amorphous InGaZnO4, In atom (bonded to 6 O; 3.00 Å from the defect) at interstitial H (charge -1; as H on metal; nearest metals Zn at 1.6 Å, In at 2.1 Å, Zn at 2.8 Å, In at 3.0 Å and Ga at 3.3 Å) by r²SCAN (remark: such values missed their lab check, which had only other elements; a learned potential made the glass; usually not the lowest form at this charge) -> ¹¹⁵In C_Q -210 MHz, electric field gradient asymmetry parameter 0.59
(101) surface of α-cristobalite SiO2 with a single-silanol density of 4.9 nm⁻², O atom (in a molecule with no bond to the surface; bonded to C; accepting 2 H bonds from O) of intact adsorbed HCOOH, adsorption density 0.61 nm⁻² by PBEsol ΔSCF on r²SCAN+rVV10 geometries (remark: its lab check passed, but had no case like this) -> O 1s core-level binding energy (CLBE, from the surface's pre-adsorption vacuum level, aligned to one measured peak) 538.78 eV, O 1s chemical shift referenced to the substrate's own O 1s line 0.83 eV
dissociation of adsorbed RuO into adsorbed Ru and O on Ru(10-15) by optB88-vdW//rev-vdW-DF2 (remark: this method puts whole depositions too far uphill) -> energy of reaction with all species adsorbed separately -0.04 eV
Pca2_1 HfO2 (111) slab in vacuum (2 cation layers), polar axis [001], H2O-covered surfaces (4 H2O/45 Å² each) by HSE06 on r²SCAN+rVV10 geometries (remark: the same calculation in r2SCAN+rVV10 missed its lab check; includes the effect of the field from its faces' net charge) -> integral adsorption energy per H2O, starting from the uncovered film (negative for exothermic uptake) -0.991 eV